crystal & space group & method & remark & atomic volume [Å³/atom] \\
\hline
Al₂Au₃Ca₂Ga₂In & I2₁2₁2₁ & PET-OMat-S (machine-learned potential) & - & 21.3 \\
GaHf₃Mn₂Sb₂Zr & Amm2 & GGA-PBEsol & not the ground state & 19.8 \\
alpha-Rb₂Te & Pnma & HSE & - & 47.0 \\
KLiNb₂O₆ & R3 & mBEEF & doubtful & 12.9 \\